Calculated properties

monoclinic Gd₂AgPtAl₈Ge₄ (space group C2/m) / HSEsol / N(E) within ~0.4 eV of E_F: 0.173 states/eV per atom / spin polarisation in the vicinity of the Fermi level: 8.29 % / largest on-site spin moment: 7.105 μ_B
tetragonal LuAu₂O₄ (space group I4₁/a) / N12 (remark: doubtful: the cells may be in different spin or electronic states, so their differences needn't come from the stated change) / N(E) within ~0.4 eV of E_F: 0.550 states/eV per atom
tetragonal Ba₄Rh₂AgAuN₂ (space group P4/mmm), P4/mmm site ordering, fraction of unlike pairs = 100% / r2SCAN+SOC / N(E) within ~0.4 eV of E_F: 0.407 states/eV per atom
Re3Pt12Cu (space group P4/mmm), +3% shear strain between [001] and [100] / r2SCAN / N(E) within ~0.4 eV of E_F: 1.103 states/eV per atom / strain energy per atom: 5.259 meV atom⁻¹ / σ_shear: 3.786 GPa
Sc6Bi2SbS3 (space group C2/m) / HSE03 / N(E) within ~0.4 eV of E_F: 0.410 states/eV per atom
triclinic C₂₀H₂₀F₆O₄PS₁₂ (space group P1̄), [010] axis strained by +1.5%, remaining dimensions unchanged / r2SCAN+D3(BJ) / N(E) within ~0.4 eV of E_F: 0.068 states/eV per atom
rhombohedral Y₆NbSe₁₂ (space group R3̄), biaxial ε_∥ = -3%, (0001) plane / MVS / N(E) within ~0.4 eV of E_F: 0.436 states/eV per atom
orthorhombic CrMnSb₂O₈ (space group Cmmm), shear strain of +1.5% between the [010] and [100] directions / AM05 / N(E) within ~0.4 eV of E_F: 0.229 states/eV per atom / spin polarisation in the vicinity of the Fermi level: 64.67 % / largest on-site spin moment: 3.491 μ_B
orthorhombic CaVS₃ (space group Pnma) / r2SCAN+rVV10 / N(E) within ~0.4 eV of E_F: 0.448 states/eV per atom / spin polarisation in the vicinity of the Fermi level: 96.17 % / largest on-site spin moment: 1.318 μ_B
trigonal SrOsFeO₆ (space group P3̄1m) / mBEEF (remark: not the ground state) / N(E) within ~0.4 eV of E_F: 0.403 states/eV per atom / spin polarisation in the vicinity of the Fermi level: -25.11 % / largest on-site spin moment: 2.253 μ_B
USbBi (space group P4/nmm), +2.4% biaxial strain in the (001) plane / HSE06 / N(E) within ~0.4 eV of E_F: 0.380 states/eV per atom / largest on-site spin moment: 2.110 μ_B
tetragonal MnCu₂Zn (space group P4/mmm), biaxial ε_∥ = -0.5%, (001) plane / PBEsol / N(E) within ~0.4 eV of E_F: 0.634 states/eV per atom / largest on-site spin moment: 3.147 μ_B / strain energy per atom: 0.174 meV atom⁻¹ / avg. in-plane stress (+ = tension): -0.210 GPa
rhombohedral Ga₈NAs₄Sb₃ (space group R3m) / PBEsol / N(E) within ~0.4 eV of E_F: 0.096 states/eV per atom
orthorhombic Mn₂Ir₅Rh₅ (space group Pmmm) / TM / N(E) within ~0.4 eV of E_F: 1.010 states/eV per atom / spin polarisation in the vicinity of the Fermi level: 25.01 % / largest on-site spin moment: 2.892 μ_B
trigonal ordered AuGaSe₁.₇₅Te₀.₂₅ (space group P3m1) / rev-vdW-DF2 / N(E) within ~0.4 eV of E_F: 0.529 states/eV per atom
RuTiTaO6 (space group P42nm), -1.5% biaxial strain in the (001) plane, other dimensions held / BEEF-vdW / N(E) within ~0.4 eV of E_F: 0.320 states/eV per atom / spin polarisation in the vicinity of the Fermi level: -68.43 % / largest on-site spin moment: 0.771 μ_B
tetragonal PuSi₃ (space group P4/mmm) / HISS / N(E) within ~0.4 eV of E_F: 0.331 states/eV per atom / largest on-site spin moment: 4.446 μ_B
Fe8Pt6CoPd (space group P-1), at 5 GPa / PBEsol / N(E) within ~0.4 eV of E_F: 0.894 states/eV per atom / spin polarisation in the vicinity of the Fermi level: -21.31 % / largest on-site spin moment: 2.846 μ_B
W2Ru6SiGe3 (space group I4mm) / r2SCAN / N(E) within ~0.4 eV of E_F: 0.442 states/eV per atom
tetragonal OBr₂ (space group I4₁/amd), at a pressure of 0.5 GPa / PBEsol+D3 / N(E) within ~0.4 eV of E_F: 0.457 states/eV per atom
orthorhombic NiZn₂O₄ (space group Imma), biaxial ε_∥ = -2.25%, (010) plane / r2SCAN (remark: doubtful: the average over energy may be far from the value at the Fermi level itself, and can even change the other way) / N(E) within ~0.4 eV of E_F: 0.337 states/eV per atom
tetragonal VAu₆Zn (space group P4/mmm) / rMS-RPBEl / N(E) within ~0.4 eV of E_F: 0.577 states/eV per atom / largest on-site spin moment: 2.501 μ_B
tetragonal Fe₅Si₇ (space group I4mm) / TASK / N(E) within ~0.4 eV of E_F: 0.527 states/eV per atom / spin polarisation in the vicinity of the Fermi level: -60.58 % / largest on-site spin moment: 1.359 μ_B
rhombohedral CuNiAl₁₂ (space group R3̄), uniaxial strain ε = -1.5% along [112̄0] / PBEsol / N(E) within ~0.4 eV of E_F: 0.398 states/eV per atom / strain energy per atom: 1.429 meV atom⁻¹ / tension-positive uniaxial stress: -1.912 GPa
Cu5Rh7 (space group P3m1) / PBEsol / N(E) within ~0.4 eV of E_F: 1.193 states/eV per atom
tetragonal Nb₅Ge₃, biaxial ε_∥ = +1%, (100) plane / optB86b-vdW / N(E) within ~0.4 eV of E_F: 0.467 states/eV per atom
trigonal VMo₃S₇Se (space group P3m1), cell parameters taken from TaMo₃S₇Se / rVV10 / N(E) within ~0.4 eV of E_F: 0.147 states/eV per atom / spin polarisation in the vicinity of the Fermi level: -38.84 % / largest on-site spin moment: 0.810 μ_B
Fe2Ru9Au (space group P4/mmm) / rMS-RPBEl / N(E) within ~0.4 eV of E_F: 1.051 states/eV per atom / spin polarisation in the vicinity of the Fermi level: -0.46 % / largest on-site spin moment: 2.264 μ_B
tetragonal Fe₂AgGa₃ (space group P4/mmm), nonmagnetic calculation / LDA / N(E) within ~0.4 eV of E_F: 0.951 states/eV per atom
monoclinic Au₇In₂Ga₂ (space group C2/m), at a pressure of 15 GPa / r2SCAN / N(E) within ~0.4 eV of E_F: 0.266 states/eV per atom
VPt2Al4 (space group R-3m), +2% uniaxial strain along [1-100] / PBEsol (remark: not the ground state) / N(E) within ~0.4 eV of E_F: 0.502 states/eV per atom / strain energy per atom: 4.126 meV atom⁻¹ / tension-positive uniaxial stress: 4.260 GPa
CuInSe2 (space group C2/m) / vdW-DF-C09 / N(E) within ~0.4 eV of E_F: 0.343 states/eV per atom